Computed values

r²SCAN+rVV10 predicts that Bi3NbO7 [P-1] has a modulus of rigidity (G) of 34 GPa and an E of 83 GPa.